Calculated properties

According to r²SCAN, RuSi [Pm-3m] (in tension along [211], other stresses relaxed) (remark: past the first instability in r2SCAN) has a deformation energy ΔE at 22.5% strain in tension of 278.3 meV/atom, a deformation energy ΔE at 25% strain in tension of 317.8 meV/atom and a deformation energy ΔE at 27.5% strain in tension of 356.3 meV/atom.

According to r²SCAN, ordered Te-for-Si substitution (1 per 16 Si sites) in silicon [Fd-3m, #227] (R3m Si15Te cell, zero net charge, (111)[11-2] shear deformation with all other strains free to relax) (remark: the cell distorts with no load, and only one orientation of that was followed; a metastable form, as the cell has a lower one with no load) has a strain energy at 1.4% shear strain of 0.5 meV/atom, a strain energy at 3.5% shear strain of 3.0 meV/atom, a strain energy at 7% shear strain of 11.5 meV/atom, a strain energy at 8.8% shear strain of 17.6 meV/atom, a strain energy at 9.6% shear strain of 21.0 meV/atom and a strain energy at 10.1% shear strain of 22.7 meV/atom.

According to r²SCAN, zirconium trialuminide [I4/mmm, #139] (D0₂₃, [100] tension, lattice free to relax in all other stress components) (remark: past the first instability in r2SCAN) has a deformation energy ΔE at 12.5% strain in tension of 139.6 meV/atom, a deformation energy ΔE at 15% strain in tension of 190.5 meV/atom, a deformation energy ΔE at 17.5% strain in tension of 244.2 meV/atom, a deformation energy ΔE at 20% strain in tension of 299.7 meV/atom and a deformation energy ΔE at 21.2% strain in tension of 327.6 meV/atom.

At the r²SCAN level, LiF [Fm-3m] (in shear on (111) along [11-2], other stresses relaxed) (remark: past the first instability in r2SCAN) shows a strain energy at 21% shear strain of 56.0 meV/atom, a strain energy at 24.5% shear strain of 73.9 meV/atom, a strain energy at 28% shear strain of 93.2 meV/atom, a strain energy at 31.5% shear strain of 113.2 meV/atom, a strain energy at 35% shear strain of 134.1 meV/atom and a strain energy at 38.5% shear strain of 155.4 meV/atom.

According to r²SCAN, titanium aluminide [P4/mmm, #123] (L1_0 structure, uniaxial strain normal to (100), lateral lattice fixed) (remark: run without spin, though a magnetic state lies lower at the highest stress) has a deformation energy ΔE at 1.2% strain in tension of 1.4 meV/atom, a deformation energy ΔE at 3% strain in tension of 8.4 meV/atom, a deformation energy ΔE at 6% strain in tension of 32.4 meV/atom, a deformation energy ΔE at 9% strain in tension of 69.9 meV/atom, a deformation energy ΔE at 12% strain in tension of 119.0 meV/atom and a deformation energy ΔE at 15% strain in tension of 177.3 meV/atom.

According to r²SCAN, IrAl3 [P63/mmc] (Na3As-type structure, in tension along [0001], other stresses relaxed) has a deformation energy ΔE at 1% strain in tension of 1.7 meV/atom, a deformation energy ΔE at 2.5% strain in tension of 9.9 meV/atom, a deformation energy ΔE at 5% strain in tension of 36.9 meV/atom, a deformation energy ΔE at 7.5% strain in tension of 77.1 meV/atom, a deformation energy ΔE at 10% strain in tension of 127.4 meV/atom and a deformation energy ΔE at 12.5% strain in tension of 185.1 meV/atom.

At the r²SCAN level, HfO2 [Pca21] (polar orthorhombic structure, axes b < c < a, in tension along [001], other stresses relaxed) shows a deformation energy ΔE at 1% strain in tension of 1.2 meV/atom, a deformation energy ΔE at 2.5% strain in tension of 7.7 meV/atom, a deformation energy ΔE at 5% strain in tension of 30.5 meV/atom, a deformation energy ΔE at 7.5% strain in tension of 66.2 meV/atom, a deformation energy ΔE at 8.8% strain in tension of 87.6 meV/atom and a deformation energy ΔE at 9.1% strain in tension of 93.9 meV/atom.

At the r²SCAN level, molybdenum phosphide [P-6m2, #187] (WC structure, under uniaxial tensile stress along [0001]) shows a deformation energy ΔE at 15% strain in tension of 301.3 meV/atom.